Computed values

formula	theory	remark	calculated insulator gap [eV]
YO₀.₉₁N₀.₃₉/InP stack	dielectric-dependent PBE0	a learned potential made the glass; this method failed its lab check	3.440
Al₀.₉Hf₀.₁O₁.₅₅/GaN stack	dielectric-dependent PBE0	a learned potential made the glass	7.106